With PBEsol, we obtain for tetragonal lead titanium oxide [No. 99] an energy relative to the I4/m structure of -14.91 meV/atom.